Calculated properties

orthorhombic Cu₂AuZn₅ (Fmmm, No. 69) by r2SCAN => R at λ = 450 nm 68 %, R at λ = 550 nm 73 %, R at λ = 633 nm 73 %, R at λ = 650 nm 74 %
zincblende InBi by r2SCAN+rVV10 => R at λ = 450 nm 36 %, R at λ = 550 nm 37 %, R at λ = 633 nm 41 %, R at λ = 650 nm 41 %
rhombohedral BaIrCu₂ (R3̄m, No. 166) by r2SCAN => R at λ = 450 nm 51 %, R at λ = 550 nm 48 %, R at λ = 633 nm 50 %, R at λ = 650 nm 50 %
TiW3 (Immm) by r2SCAN => R at λ = 450 nm 54 %, R at λ = 550 nm 56 %, R at λ = 633 nm 59 %, R at λ = 650 nm 60 %
rhombohedral Ti₃IrS₆ (R3̄, No. 148) by r2SCAN => R at λ = 450 nm 33 %, R at λ = 550 nm 34 %, R at λ = 633 nm 43 %, R at λ = 650 nm 43 %
tetragonal Mn₄Ir₂GaSi (P4̄m2, No. 115) by r2SCAN => R at λ = 450 nm 54 %, R at λ = 550 nm 49 %, R at λ = 633 nm 52 %, R at λ = 650 nm 52 %
orthorhombic Ni₂IrB (Cmcm, No. 63) by r2SCAN => R at λ = 450 nm 54 %, R at λ = 550 nm 62 %, R at λ = 633 nm 66 %, R at λ = 650 nm 66 %
orthorhombic MgTi (Cmme, No. 67) by r2SCAN => R at λ = 450 nm 65 %, R at λ = 550 nm 67 %, R at λ = 633 nm 62 %, R at λ = 650 nm 62 %